First-principles data

Task: estimate the PBEsol result for normal spinel MgIn$_{2}$O$_{4}$.
Answer: cell volume per atom 12.8 Å3/atom